Formula; Symmetry; System; Theory; Remark; Result
near-interface O vacancy in Al2O3/4H-SiC(0001); -; 1.8 Å into the amorphous Al2O3 from interface 2, the C face, (000-1), of 4H-SiC against Al2O3, at a site bonded to 3 Al; HSE06; one site in one model; "total spin magnetization in charge state +1 1 μ_B; nearest Al–Al spacing across the vacancy for q = +1 2.91 Å; Hirshfeld spin moment of the Al atom carrying the most spin, charge state +1 0.30 μ_B"
pristine molybdenum (110) substrate; -; C atom (bonded to 3 H and Hf, and to 2 Mo of the surface) of intact adsorbed HfCp2Me2, coverage 0.89 per nm²; RPBE ΔSCF on r2SCAN+rVV10 geometries; "not checked against measurements; partly dissociated, with a bond stretched by over 18%; at best metastable, as a reacted form is lower"; core-level C 1s binding-energy shift (relative to C bonded to 3 H and Hf in gaseous HfCp2Me2, after adding the adsorbate-free surface's work function) 0.57 eV
zinc-blende AlAs; F-43m, cubic; rhodium-for-aluminum substitution; DD-RSH-CAM; a charge may not be stable; q_min (lowest stable charge state) -2 e
zinc-blende AlP; -; hydrogen-for-phosphorus substitution, neutral, H relaxed off the site, like an interstitial beside a vacancy, 1e20 defects/cm³; r2SCAN + T-matrix and Boltzmann transport; this method missed its lab check; "average rate of phonon scattering by defects at 1 THz from bond-stiffness changes alone 0.68 ns⁻¹; average rate of phonon scattering by defects at 1.5 THz from bond-stiffness changes alone 6.2 ns⁻¹; average rate of phonon scattering by defects at 2 THz from bond-stiffness changes alone 78 ns⁻¹; average rate of phonon scattering by defects at 3 THz from bond-stiffness changes alone 160 ns⁻¹; average rate of phonon scattering by defects at 4 THz from bond-stiffness changes alone 100 ns⁻¹; average rate of phonon scattering by defects at 6 THz from bond-stiffness changes alone 100 ns⁻¹"